- Ga-substituted Si3Ge (P-4m2, 0.694% of Si atoms replaced, dopant density 2.5×10²⁰ cm⁻³), ordered-alloy crystal, periodically repeated neutral dopant, C2v site next to 2 Si and 2 Ge, fixed undoped r2SCAN cell, no spin–orbit coupling: TASK on r²SCAN geometries (remark: not checked against measurements; another form is close in energy, and other methods may prefer it) penetration of the Fermi level into the valence band 0.171 eV, conduction band minimum relative to the Fermi level 0.884 eV
- ZnSe (F-43m) with Li on 3.12% of the Zn sites (6.9×10²⁰ cm⁻³), periodic array of neutral dopants, at the undoped r2SCAN lattice, no spin-orbit coupling: r2SCAN (remark: not checked against measurements) Fermi energy measured down from the top of the valence band in the dopant-free host with as many holes and a uniform neutralizing background 0.143 eV